Crystal & Symmetry & System & Functional & Remark & Result \\
\hline
Ti5NbC2As2 & Amm2 & - & r²SCAN & - & atomic volume 14 Å³ per atom \\
ZrPd5Ag2 & I4/mmm & (100)-oriented surface, 10.1 Å film & HSE12 & - & density of states N(E) averaged over approximately EF ± 0.2 eV 0.165 states/eV per atom \\
PdNiCu & I4mm & (110)-oriented surface, 3.7 Å film & r²SCAN & - & E_surf 1.8 J m⁻² \\
Hf4MoC5 & R-3m & neutral vacant hafnium site (site 2 of 2), 30-atom cell & r2SCAN+SOC & - & density of states N(E) averaged over approximately EF ± 0.4 eV 0.379 states/eV per atom \\
SbSe2 & P-3m1 & 2D sheet, 2 layers & r2SCAN+rVV10 & - & E_vac − EF 5.4 eV \\
half-Heusler MgPdSb & - & tin substituting for antimony, 7.69% Sn & MS-PBEl & - & density of states N(E) averaged over approximately EF ± 0.4 eV 0.387 states/eV per atom \\
HgZn5S4Te2 & R3 & - & HSE & - & calculated widest gap in the density of states around EF 1.550 eV; calculated HOMO-LUMO gap 1.550 eV \\
GeSi5 & P2/c & (001) surface, 12.3 Å film, hydrogen-capped & LDA & - & calculated direct gap Eg,dir 1.030 eV \\
SrCu2Al3 & Cmcm & tin substituting for aluminum (7-fold site), 1 in 12 & r2SCAN-L & doubtful: it includes the strain energy of another functional's geometry & ΔE_sub 0.4 eV \\
Ra2TlTaO6 & Fm-3m & - & GGA-PBEsol & without LO-TO splitting & maximum zone-center phonon frequency (no LO-TO splitting) 769 cm⁻¹ \\
GeS (germanium monosulfide) & Amm2 & neutral vacant germanium site (4-fold site), 24-atom cell, Ge-rich & LDA & doubtful: it includes the strain energy of another functional's geometry & energy of formation 1.5 eV \\
Fe3Pt5Ni2 & P2/m & - & EAM (force field) & - & B0 212 GPa \\
RbNa2SbO4 & I-42m & (100)-oriented surface, 8.9 Å film & r2SCAN+D3(BJ)-ATM & - & E_surf 0.7 J m⁻² \\
LaIrZn & P-6m2 & (11-20)-oriented surface, 4.3 Å film & GGA-PBEsol & doubtful & density of states N(E) averaged over approximately EF ± 0.2 eV 0.366 states/eV per atom \\
CrGaF4 & C2/c & zinc substituting for gallium, 1 in 6 & r2SCAN+rVV10 & - & calculated widest gap in the density of states around EF 1.301 eV; calculated HOMO-LUMO gap 0.000 eV \\
MgSO4 (magnesium sulphate) & I-4 & (100)-oriented surface, 13.1 Å film & HSEsol & - & electron affinity 2.8 eV \\
V2MoB4 & Immm & - & r²SCAN & - & ΔHf -0.7 eV atom⁻¹ \\
NbRh & Pmma & silver substituting for niobium (site 1 of 2), 1 in 12 & HSE & - & density of states N(E) averaged over approximately EF ± 0.4 eV 0.649 states/eV per atom \\
CaCu2Zn2 & I4/mmm & (100)-oriented surface, 6.2 Å film & r²SCAN & - & calculated Eg 0.0 eV \\
HfTa2NbC4 & Pmm2 & neutral Ta vacancy (site 1 of 2), 32-atom cell & SOGGA & doubtful & density of states N(E) averaged over approximately EF ± 0.4 eV 0.267 states/eV per atom \\
Mg2Pt3Pd8 & P-1 & - & r²SCAN & - & a-axis lattice constant 4.775 Å; b 6.240 Å; c lattice constant 7.316 Å \\
Ti2ZnN & Cmcm & (001)-oriented surface, 8.3 Å film & LDA & - & calculated Eg 0.0 eV \\
Ag5Cu3 & Pmm2 & - & r²SCAN & - & a-axis lattice constant 2.843 Å; b 5.763 Å; c lattice constant 7.400 Å \\
Sc2Au4ZnGa & R-3m & (10-10)-oriented surface, 4.0 Å film & r2SCAN+SOC & - & density of states N(E) averaged over approximately EF ± 0.2 eV 0.564 states/eV per atom \\